Crystal, Space group, Method, Result
TlPO4, Cmcm, "the study of doping limits (r²SCAN+rVV10, against HSE06's band edges)", depth of the n-type pinning level below the bottom of the conduction band -0.75 eV
La2MoO6, I41/acd, "the study of doping limits (r²SCAN, against HSE06's band edges)", depth of the n-type pinning level below the bottom of the conduction band 0.22 eV
Ag2CuAsO4, P1, "the study of doping limits (r²SCAN, against HSE06's band edges)", depth of the n-type pinning level below the bottom of the conduction band 0.07 eV; p-type dopability limit above the valence band edge -0.24 eV
Sr3SbAs, Pnma, "the study of doping limits (r²SCAN+rVV10, against HSE06's band edges)", depth of the n-type pinning level below the bottom of the conduction band -0.74 eV
ZrSn2O6, Pbcn, "the study of doping limits (r²SCAN, against HSE06's band edges)", depth of the n-type pinning level below the bottom of the conduction band -0.59 eV
Sn4TeS3, Pm, "the study of doping limits (r²SCAN+rVV10, against HSE06's band edges)", depth of the n-type pinning level below the bottom of the conduction band 0.36 eV
KAsTe, R-3m, "the study of doping limits (r²SCAN, against HSE06's band edges)", depth of the n-type pinning level below the bottom of the conduction band -0.08 eV
ScSbSe3, R3m, "the study of doping limits (r²SCAN+rVV10, against HSE06's band edges)", depth of the n-type pinning level below the bottom of the conduction band 0.88 eV; p-type dopability limit above the valence band edge -0.52 eV; lower of the n-type and p-type doping limits -0.52 eV